According to r²SCAN+rVV10 shifted to the HSE06 gap, potassium silver yttrium bromide (KAg$_{2}$YBr$_{6}$) (space group R3) has a direct optical absorption onset E$_{onset}$ at 1 μm⁻¹ of 4.21 eV, a theoretical absorption onset energy minus bandgap of 0.79 eV, a direct optical absorption onset E$_{onset}$ at 10 μm⁻¹ of 4.40 eV, an α$_{direct}$ at λ = 589 nm of 0.00 per μm and an ideal solar conversion efficiency of a 0.5 micron thick PV cell without phonon-assisted absorption of 0.1 %.